r2SCAN+rVV10 predicts that trigonal CsYSnI$_{6}$ (space group P312, no. 149) has a m$_{e}$* (∥ ab) of 2.2 m_e and an electron effective mass along c of 24 m_e.

DFT-r2SCAN gives TlCrTeO6 (space group P-31c) a m$_{e}$* (∥ ab) of 0.33 m_e and an electron effective mass along c of 0.29 m_e.

DFT-r2SCAN predicts that monoclinic In$_{10}$SnS$_{14}$ (space group Pm, no. 6) has a conduction-band effective mass along b of 0.43 m_e, an electron effective mass m$_{e}$* at 5° from the (001) normal of 0.52 m_e and an effective electron mass at 5° to the a direction of 0.85 m_e.

DFT-r2SCAN predicts that trigonal LaTiSbO$_{6}$ (space group P$\bar{3}$1c, no. 163) has a m$_{e}$* (∥ ab) of 1.1 m_e.

DFT-r2SCAN predicts that trigonal Y$_{6}$MnGe$_{2}$S$_{14}$ (space group P3, no. 143) has a m$_{e}$* (∥ ab) of 12 m_e and an electron effective mass along c of 1.3 m_e.

r2SCAN+U+rVV10 gives tetragonal Cs$_{2}$MnBr$_{2}$Cl$_{4}$ (space group I4/mmm, no. 139) a m$_{e}$* (∥ ab) of 6.2 m_e and an electron effective mass along c of 1.6 m_e.

r2SCAN+U predicts that orthorhombic CaU(PO$_{4}$)$_{2}$ (space group Pnma, no. 62) has a conduction-band effective mass along b of 7.0 m_e, an effective mass of electrons along the crystallographic a axis of 8.6 m_e and an electron effective mass along c of 33 m_e.

DFT-r2SCAN predicts that orthorhombic Rb$_{2}$MgHF$_{3}$ (space group Immm, no. 71) has a conduction-band effective mass along b of 0.56 m_e, an effective mass of electrons along the crystallographic a axis of 0.72 m_e and an electron effective mass along c of 1.3 m_e.

r2SCAN+U predicts that rhombohedral CuFe$_{5}$(PO$_{4}$)$_{6}$ (space group R3, no. 146) has a m$_{e}$* (∥ ab) of 10 m_e and an electron effective mass along c of 25 m_e.

DFT-r2SCAN predicts that tetragonal GePoO$_{4}$ (space group I4$_{1}$/amd, no. 141) has a m$_{e}$* (∥ ab) of 2.6 m_e and an electron effective mass along c of 0.50 m_e.

DFT-r2SCAN gives tetragonal AgCuF$_{3}$ (space group I4/mmm, no. 139) a m$_{e}$* (∥ ab) of 1.6 m_e and an electron effective mass along c of 3.4 m_e.

r2SCAN+U predicts that CsGdCoO3 (space group Cmcm) has an electron effective mass along c of 0.66 m_e and an effective mass of electrons along the crystallographic a axis of 0.96 m_e.